| crystal | space group | case | functional | remark | result |
|---|---|---|---|---|---|
| Ta(NH3)F5* decomposition to TaF5* and NH3* over the N-terminated (10-11) facet of epsilon-TaN | - | - | RPBE//rev-vdW-DF2 | - | forward activation barrier from the adsorbed reactant 0.60 eV |
| Mo3Si | Pm-3n | Ir on Si's site | optB86b-vdW on r2SCAN geometries | not checked against measurements | defect formation energy of dissolved Ir, chemical potentials fixed by bulk Ir and bulk Si 1.02 eV |